Simulation summary

Formula; Symmetry; Case; Functional; Specific surface energy [J/m^2]
Sc23MoSe24S24; P1; (010) face; DFT-r2SCAN; 0.30
Y2MgPdO6; P21/c; (010) face; DFT-r2SCAN; 1.77